DFT results

hexagonal MoP in P6₃/mmc, No. 194 | LDA | density of states N(E) averaged over approximately E_F ± 0.4 eV 0.415 states/eV per atom